First-principles data

Task: estimate the HSE06 hybrid DFT result for Sr3Ag2Cu2P4 [P-3m1, trigonal].
Answer: formation energy -0.62 eV/atom